Relaxed structures from a DFT study of C on Sb's site at the Sb core of the 30° Shockley partial in AlSb (F-43m)

They can include metastable forms and reference structures, such as a clean host or a free molecule. Learned potentials proposed many of the starting structures, and made any amorphous part.

The defect in the dipole's cell (Al288CSb287, charge +1), relaxed in r2SCAN:
576
Lattice="23.3494 -21.4254 1.0394 22.1577 21.4254 -0.9375 0 0 17.4789" pbc="T T T"
Sb 13.613 10.247 -0.402
Al 31.26 11.248 -0.375
Al 16.154 11.126 -0.266
Sb 18.726 6.678 -0.216
Sb 26.311 6.682 -0.183
Al 21.256 7.563 -0.182
Al 28.824 7.579 -0.243
Sb 21.236 10.238 -0.199
Sb 28.79 10.253 -0.25
Al 23.763 11.13 -0.197
Sb 16.187 13.811 -0.236
Sb 23.772 13.803 -0.157
Al 18.727 14.692 -0.164
Al 26.29 14.705 -0.218
Sb 26.479 17.366 -0.183
Al 18.789 4.003 -0.142
Al 26.383 4.006 -0.119
Sb 18.81 17.372 -0.065
Al 16.541 0.442 0.038
Al 23.994 0.433 0.039
Al 21.354 18.27 -0.046
Sb 14.082 -0.502 0.116
Al 6.948 -3.406 0.236
Al 14.017 -3.183 0.246
Al 29.269 -3.121 0.255
Sb 31.913 -7.566 0.422
Sb 11.56 -4.245 0.405
Sb 34.467 -3.914 0.418
Sb 9.069 -7.503 0.545
Al 11.651 -6.863 0.502
Al 34.445 -6.62 0.525
Sb 6.739 -0.644 0.843
Al 37.03 -3.072 0.911
Al 4.325 0.402 1.019
Sb 44.906 -0.472 1.166
Al 42.408 0.441 1.242
Sb 4.644 3.078 1.312
Sb 37.197 -0.41 1.385
Al 7.187 4.008 1.398
Sb 7.241 6.687 1.499
Al 37.579 4.08 1.618
Sb 37.618 6.741 1.662
Al 9.793 7.541 1.702
Sb 12.437 3.064 1.827
Sb 35.07 3.261 1.813
Al 32.57 7.67 1.792
Sb 32.535 10.341 1.795
Al 12.345 11.166 1.76
Sb 14.909 6.677 1.866
Sb 30.089 6.693 1.934
Sb 17.434 10.245 1.931
Al 27.529 11.131 1.945
Sb 10.434 -0.716 1.977
Al 14.961 3.997 1.953
Al 30.158 4.015 2.005
Sb 22.521 6.669 2.013
Al 17.445 7.565 1.956
Al 25.043 7.559 2.003
Sb 25.013 10.232 1.988
Al 19.969 11.129 1.983
Sb 19.993 13.81 2.023
Sb 27.531 13.797 1.965
Al 22.526 14.699 2.033
Al 25.205 18.266 2.038
Sb 32.744 -0.455 2.123
Sb 20.066 3.108 2.066
Sb 27.651 3.111 2.069
Al 22.59 3.995 2.08
Sb 22.647 17.377 2.106
Sb 25.297 -0.46 2.219
Al 12.798 0.432 2.24
Al 20.217 0.436 2.239
Al 27.81 0.437 2.182
Sb 17.706 -0.458 2.283
Sb 20.408 -18.303 2.397
Al 22.932 -17.402 2.352
Sb 22.998 -14.725 2.445
Al 22.987 -6.695 2.448
Sb 22.917 -4.018 2.373
Al 17.814 -3.134 2.382
Al 25.443 -3.133 2.38
Al 17.972 -13.808 2.509
Al 25.531 -13.841 2.45
Sb 25.551 -11.16 2.483
Sb 17.975 -11.137 2.536
Al 20.493 -10.253 2.485
Al 28.083 -10.268 2.531
Sb 20.464 -7.578 2.464
Sb 28.072 -7.588 2.501
Al 15.398 -6.704 2.541
Sb 15.294 -4.031 2.454
Sb 30.564 -4.015 2.482
Al 33.093 -3.08 2.535
Al 30.607 -6.694 2.583
Al 10.39 -3.329 2.61
Al 35.054 0.723 2.634
Sb 33.168 -11.186 2.69
Al 12.922 -10.28 2.671
Sb 12.903 -7.623 2.704
Sb 35.718 -7.56 2.741
Sb 7.858 -4.084 2.731
Al 7.893 -6.737 2.821
Al 8.145 0.384 2.935
Al 38.268 -6.706 2.978
Sb 38.335 -4.023 3.075
Al 40.9 -3.152 3.165
Sb 3.111 -0.479 3.219
Al 0.616 0.441 3.292
Sb 41.155 -0.48 3.407
Al 38.655 0.398 3.525
Sb 8.497 3.029 3.545
Sb 38.803 3.1 3.758
Al 11.065 3.891 3.939
Sb 11.071 6.6 3.915
Al 36.36 7.613 3.865
Al 33.862 4.201 4.001
Sb 33.813 6.844 3.987
Al 13.605 7.543 4.027
Sb 13.613 10.242 3.969
Al 31.301 11.157 4.033
Al 28.827 7.574 4.127
Sb 28.792 10.245 4.12
Al 16.153 11.132 4.104
Sb 16.182 13.819 4.137
Sb 16.249 3.107 4.178
Sb 31.423 3.111 4.178
Al 18.783 3.995 4.234
Al 26.381 3.997 4.249
Sb 18.72 6.672 4.157
Sb 26.314 6.672 4.186
Al 21.25 7.557 4.191
Sb 21.23 10.235 4.173
Al 23.757 11.123 4.177
Sb 23.775 13.801 4.212
Al 18.726 14.695 4.209
Al 26.302 14.686 4.17
Sb 26.366 17.364 4.249
Al 31.52 0.413 4.331
Sb 23.868 3.105 4.275
Sb 18.816 17.375 4.306
Al 21.367 18.27 4.308
Sb 21.522 -0.459 4.412
Sb 29.018 -0.461 4.412
Al 16.389 0.44 4.442
Al 24.029 0.432 4.394
Sb 24.182 -18.305 4.532
Al 26.727 -17.418 4.532
Al 21.631 -3.133 4.543
Al 19.148 -17.403 4.595
Sb 26.792 -14.735 4.636
Al 21.736 -13.829 4.636
Sb 24.256 -7.586 4.643
Al 19.196 -6.694 4.649
Sb 19.111 -4.021 4.567
Sb 26.723 -4.026 4.589
Al 29.253 -3.126 4.632
Sb 13.861 -0.477 4.555
Sb 19.215 -14.723 4.68
Al 29.326 -13.831 4.712
Sb 21.75 -11.149 4.669
Sb 29.362 -11.147 4.731
Al 16.71 -10.254 4.728
Al 24.278 -10.265 4.664
Sb 16.683 -7.583 4.712
Al 26.787 -6.703 4.672
Al 14.073 -3.148 4.666
Sb 14.203 -11.159 4.825
Sb 31.919 -7.561 4.792
Sb 34.49 -3.909 4.784
Al 31.903 -10.258 4.85
Al 11.619 -6.703 4.881
Al 34.454 -6.617 4.892
Sb 11.572 -4.012 4.894
Sb 9.118 -7.605 5.01
Al 6.729 -3.174 5.048
Sb 6.989 -0.493 5.22
Al 37.075 -3.103 5.264
Al 35.11 0.729 5.251
Al 4.465 0.434 5.366
Sb 44.843 -0.471 5.557
Al 42.34 0.44 5.644
Sb 37.426 -0.473 5.734
Sb 4.648 3.109 5.675
Al 7.208 3.977 5.727
Sb 7.254 6.665 5.848
Al 37.602 4.085 5.958
Sb 37.622 6.746 6.035
Sb 35.105 3.253 6.138
Al 9.797 7.539 6.063
Al 12.347 11.169 6.129
Sb 12.393 3.038 6.217
Sb 14.895 6.658 6.241
Al 32.573 7.643 6.212
Sb 32.554 10.299 6.216
Al 14.937 3.973 6.33
Al 30.145 4.013 6.345
Sb 30.082 6.688 6.308
Al 17.434 7.553 6.327
Sb 17.426 10.235 6.299
Al 27.531 11.112 6.32
Sb 20.075 3.11 6.436
Sb 27.64 3.106 6.442
Sb 22.524 6.67 6.382
Al 25.045 7.555 6.371
Sb 25.011 10.228 6.36
Al 19.961 11.12 6.355
Sb 19.992 13.8 6.391
Sb 27.518 13.78 6.358
Al 22.524 14.69 6.406
Sb 32.957 -0.392 6.478
Al 22.597 3.995 6.45
Sb 22.6 17.369 6.493
Al 25.127 18.277 6.46
Sb 17.748 -0.462 6.591
Sb 25.262 -0.466 6.61
Al 20.248 0.439 6.575
Al 27.765 0.432 6.583
Al 22.921 -17.4 6.723
Sb 22.901 -4.021 6.748
Sb 20.394 -18.304 6.769
Sb 22.994 -14.722 6.814
Al 25.525 -13.832 6.819
Sb 20.458 -7.576 6.842
Al 22.981 -6.697 6.822
Sb 15.359 -4.042 6.837
Sb 30.589 -3.991 6.845
Al 17.86 -3.135 6.756
Al 25.428 -3.138 6.753
Al 12.656 0.418 6.804
Al 17.975 -13.802 6.877
Sb 25.552 -11.151 6.851
Sb 17.97 -11.13 6.911
Al 20.49 -10.251 6.858
Al 28.086 -10.26 6.906
Sb 28.082 -7.577 6.871
Al 15.417 -6.715 6.904
Al 33.124 -3.044 6.891
Al 12.929 -10.295 7.014
Sb 12.919 -7.638 7.008
Al 30.619 -6.677 6.95
Sb 33.171 -11.188 7.057
Sb 35.718 -7.557 7.113
Al 7.868 -6.752 7.223
Al 10.363 -3.295 7.197
Sb 7.846 -4.093 7.301
Al 38.267 -6.701 7.359
Sb 38.335 -4.016 7.469
Al 40.905 -3.143 7.547
Sb 3.147 -0.463 7.529
Al 0.647 0.447 7.619
Al 8.006 0.462 7.555
Sb 10.371 -0.679 7.817
Sb 41.073 -0.462 7.829
Sb 8.462 3.095 7.949
Al 38.561 0.467 7.979
Sb 38.788 3.144 8.14
Al 36.356 7.624 8.238
Al 11.052 3.914 8.326
Sb 11.064 6.616 8.289
Sb 13.613 10.245 8.339
Al 33.862 4.08 8.359
Sb 33.838 6.756 8.374
Al 13.601 7.548 8.399
Al 31.287 11.16 8.416
Sb 16.267 3.107 8.545
Sb 31.389 3.14 8.541
Sb 18.725 6.68 8.526
Al 28.821 7.562 8.504
Sb 21.23 10.236 8.544
Sb 28.787 10.233 8.499
Al 16.156 11.127 8.475
Al 23.756 11.121 8.55
Sb 16.192 13.812 8.504
Al 31.604 0.475 8.621
Sb 23.865 3.103 8.65
Al 18.791 4.005 8.601
Al 26.381 3.997 8.623
Sb 26.306 6.67 8.56
Al 21.254 7.56 8.561
Sb 23.765 13.797 8.59
Al 18.735 14.694 8.579
Al 26.288 14.68 8.563
Sb 26.323 17.354 8.645
Sb 29.095 -0.45 8.748
Sb 18.834 17.373 8.682
Al 21.387 18.27 8.715
Sb 21.478 -0.458 8.798
Al 16.561 0.448 8.786
Al 23.992 0.429 8.78
Sb 24.183 -18.3 8.894
Al 26.723 -17.402 8.901
Al 21.623 -3.132 8.926
Sb 14.108 -0.498 8.874
Al 19.15 -17.399 8.971
Sb 26.792 -14.725 9.001
Al 21.737 -13.828 9.007
Sb 21.755 -11.15 9.037
Al 24.282 -10.265 9.035
Sb 24.263 -7.585 9.011
Al 19.184 -6.692 9.027
Al 26.792 -6.696 9.039
Sb 19.102 -4.016 8.967
Sb 26.733 -4.017 8.953
Al 14.119 -3.181 9.043
Al 29.266 -3.12 8.993
Sb 19.215 -14.72 9.05
Al 29.338 -13.855 9.073
Sb 29.365 -11.165 9.097
Al 16.699 -10.252 9.106
Sb 16.668 -7.579 9.099
Sb 14.18 -11.133 9.21
Al 31.902 -10.265 9.218
Sb 31.914 -7.567 9.161
Al 11.68 -6.876 9.242
Sb 34.472 -3.913 9.155
Al 34.447 -6.62 9.263
Sb 11.692 -4.25 9.257
Sb 9.125 -7.614 9.393
Al 6.668 -3.168 9.584
Al 37.036 -3.073 9.646
Sb 6.716 -0.474 9.689
Al 4.268 0.467 9.791
Sb 44.923 -0.47 9.914
Al 42.419 0.438 9.982
Sb 37.201 -0.412 10.122
Sb 4.614 3.126 10.055
Al 7.186 3.98 10.139
Sb 7.243 6.666 10.239
Al 37.581 4.079 10.357
Sb 37.619 6.74 10.404
Al 9.791 7.534 10.444
Al 12.343 11.163 10.501
Sb 12.428 3.059 10.569
Sb 35.072 3.26 10.554
Sb 14.906 6.674 10.607
Al 32.572 7.672 10.565
Sb 32.539 10.343 10.61
Sb 10.433 -0.714 10.747
Al 14.955 3.993 10.693
Al 30.159 4.017 10.749
Sb 30.091 6.695 10.685
Al 17.442 7.563 10.698
Al 25.044 7.561 10.745
Sb 17.433 10.244 10.673
Sb 25.016 10.234 10.732
Al 19.968 11.128 10.729
Al 27.532 11.134 10.691
Sb 27.536 13.8 10.736
Sb 20.067 3.109 10.809
Sb 27.652 3.113 10.814
Al 22.591 3.996 10.822
Sb 22.523 6.671 10.755
Sb 19.994 13.809 10.768
Al 22.527 14.698 10.789
Sb 32.744 -0.455 10.86
Al 27.811 0.438 10.924
Sb 22.644 17.375 10.902
Al 25.2 18.266 10.905
Sb 17.715 -0.458 11.033
Sb 25.298 -0.459 10.961
Al 12.803 0.429 10.991
Al 20.224 0.438 10.984
Sb 20.41 -18.305 11.136
Al 22.932 -17.401 11.095
Sb 22.919 -4.019 11.115
Al 25.444 -3.133 11.12
Sb 22.999 -14.724 11.184
Al 17.973 -13.808 11.248
Al 25.53 -13.839 11.195
Sb 25.551 -11.158 11.224
Al 20.494 -10.254 11.225
Sb 20.466 -7.579 11.207
Sb 28.073 -7.588 11.238
Al 22.988 -6.696 11.189
Sb 30.565 -4.015 11.218
Al 17.829 -3.133 11.156
Sb 17.976 -11.137 11.276
Al 28.083 -10.269 11.268
Al 15.399 -6.703 11.296
Al 30.606 -6.694 11.32
Sb 15.313 -4.03 11.273
Al 33.094 -3.081 11.271
Sb 33.166 -11.191 11.43
Al 12.921 -10.27 11.427
Al 10.379 -3.333 11.392
Al 35.055 0.72 11.369
Sb 12.9 -7.611 11.47
Sb 35.718 -7.562 11.48
Al 7.894 -6.721 11.609
Al 38.267 -6.708 11.716
Sb 7.861 -4.07 11.798
Sb 38.336 -4.025 11.811
Al 8.164 0.374 11.804
Al 40.902 -3.153 11.902
Sb 3.115 -0.475 11.994
Sb 41.158 -0.481 12.145
Al 0.619 0.442 12.052
Al 38.657 0.396 12.262
Sb 8.489 3.026 12.313
Sb 38.806 3.097 12.496
Al 36.364 7.615 12.607
Al 11.06 3.877 12.693
Al 33.867 4.191 12.748
Sb 11.068 6.589 12.657
Sb 33.822 6.832 12.743
Sb 13.609 10.236 12.71
Al 13.6 7.536 12.769
Al 16.147 11.127 12.846
Al 31.28 11.261 12.822
Sb 16.242 3.1 12.919
Sb 31.426 3.109 12.92
Sb 18.72 6.671 12.898
Sb 26.322 6.687 12.928
Al 21.252 7.56 12.933
Al 28.833 7.597 12.872
Sb 21.237 10.238 12.915
Sb 28.801 10.272 12.87
Al 23.765 11.132 12.922
Sb 16.175 13.814 12.877
Sb 23.873 3.112 13.016
Al 18.778 3.994 12.975
Al 26.386 4.009 12.991
Sb 23.786 13.807 12.96
Al 18.717 14.691 12.951
Al 26.309 14.711 12.95
Al 24.034 0.438 13.137
Al 31.522 0.411 13.07
Sb 18.792 17.371 13.054
Sb 26.498 17.377 13.069
Al 21.335 18.267 13.07
Sb 21.529 -0.456 13.156
Sb 29.02 -0.462 13.152
Al 16.384 0.434 13.186
Sb 24.179 -18.303 13.277
Al 19.151 -17.404 13.334
Al 26.723 -17.413 13.299
Sb 19.131 -4.023 13.325
Sb 26.727 -4.026 13.328
Al 21.645 -3.13 13.29
Sb 13.855 -0.487 13.301
Sb 19.218 -14.724 13.419
Sb 26.79 -14.731 13.386
Al 21.738 -13.83 13.376
Al 29.327 -13.834 13.448
Sb 21.753 -11.151 13.408
Al 24.28 -10.267 13.406
Sb 24.259 -7.588 13.383
Al 19.199 -6.697 13.393
Al 26.789 -6.703 13.41
Al 29.256 -3.127 13.37
Sb 29.361 -11.149 13.467
Al 16.715 -10.256 13.471
Sb 16.687 -7.586 13.46
Sb 31.918 -7.562 13.529
Sb 34.487 -3.911 13.52
Al 13.98 -3.159 13.455
Sb 14.209 -11.156 13.571
Al 31.902 -10.259 13.588
Al 11.579 -6.652 13.622
Al 34.453 -6.619 13.629
Sb 11.438 -3.967 13.75
Sb 9.063 -7.477 13.864
Al 37.071 -3.105 13.999
Al 35.112 0.719 13.985
Sb 7.037 -0.612 14.075
Al 4.516 0.379 14.14
Sb 44.831 -0.473 14.304
Al 6.984 -3.374 14.378
Al 42.332 0.443 14.387
Sb 4.665 3.072 14.417
Sb 37.429 -0.478 14.47
Al 7.205 3.991 14.483
Sb 7.251 6.676 14.59
Al 37.605 4.082 14.696
Sb 37.628 6.742 14.772
Al 9.797 7.539 14.802
Sb 35.112 3.239 14.879
Al 12.344 11.167 14.868
Sb 12.369 2.989 14.965
Sb 14.884 6.638 14.981
Sb 30.085 6.694 15.047
Al 32.571 7.658 14.951
Sb 17.421 10.226 15.038
Sb 32.553 10.318 14.954
Al 14.915 3.945 15.071
Al 30.148 4.017 15.084
Sb 22.545 6.693 15.121
Al 17.424 7.541 15.066
Al 25.067 7.6 15.11
Sb 25.061 10.285 15.099
Al 19.957 11.114 15.094
Al 27.585 11.222 15.059
Sb 19.983 13.794 15.13
Sb 27.644 13.914 15.099
Al 22.513 14.685 15.145
Sb 32.958 -0.395 15.216
Sb 20.082 3.119 15.174
Sb 27.644 3.111 15.181
Al 22.605 4.013 15.189
Sb 22.588 17.361 15.235
Al 25.124 18.239 15.198
Sb 17.75 -0.459 15.33
Al 20.251 0.446 15.315
Al 27.769 0.435 15.323
Sb 25.267 -0.463 15.351
Sb 20.393 -18.303 15.511
Al 22.92 -17.4 15.468
Sb 22.914 -4.021 15.491
Al 17.847 -3.133 15.493
Al 25.438 -3.136 15.494
Al 12.584 0.342 15.535
Sb 22.994 -14.723 15.556
Al 17.98 -13.805 15.616
Al 25.526 -13.835 15.569
Sb 25.553 -11.153 15.595
Al 20.495 -10.253 15.598
Al 28.086 -10.261 15.643
Sb 20.464 -7.579 15.582
Sb 28.083 -7.578 15.609
Al 15.402 -6.717 15.643
Al 22.986 -6.697 15.562
Sb 15.343 -4.044 15.575
Sb 30.59 -3.993 15.584
Al 33.124 -3.047 15.63
Sb 17.977 -11.135 15.65
Al 12.927 -10.274 15.75
Sb 12.898 -7.619 15.74
Al 30.619 -6.678 15.689
Sb 33.168 -11.188 15.795
Sb 35.713 -7.559 15.852
Al 7.866 -6.133 15.989
C 7.88 -4.104 16.031
Al 9.793 -3.472 15.996
Al 38.261 -6.703 16.098
Sb 38.317 -4.019 16.21
Al 40.88 -3.142 16.286
Sb 3.128 -0.492 16.267
Al 8.018 0.524 16.318
Al 0.642 0.446 16.358
Sb 10.283 -0.808 16.534
Sb 41.062 -0.463 16.568
Al 38.552 0.468 16.72
Sb 8.475 3.138 16.7
Sb 38.787 3.143 16.88
Sb 11.069 6.624 17.027
Al 36.359 7.623 16.971
Al 11.062 3.925 17.068
Al 33.864 4.072 17.092
Sb 33.844 6.746 17.097
Al 13.604 7.551 17.137
Sb 16.264 3.101 17.282
Sb 31.39 3.137 17.277
Al 31.606 0.472 17.36
Sb 23.868 3.108 17.386
Sb 21.481 -0.455 17.536
Sb 29.097 -0.451 17.487
Sb 24.191 -18.303 17.635
Al 26.742 -17.432 17.644
Al 19.148 -17.398 17.712
Sb 26.797 -14.746 17.744
Al 21.737 -13.829 17.749
Sb 19.109 -4.017 17.692
Sb 26.737 -4.018 17.695
Al 21.628 -3.129 17.66
Sb 19.216 -14.72 17.792
Al 29.332 -13.848 17.812
Sb 21.757 -11.15 17.779
Sb 29.362 -11.159 17.836
Al 16.702 -10.255 17.841
Al 24.283 -10.263 17.776
Sb 16.669 -7.583 17.829
Sb 24.265 -7.584 17.752
Al 19.184 -6.693 17.762
Al 26.794 -6.697 17.779
Sb 14.184 -11.134 17.936
Al 31.901 -10.264 17.957
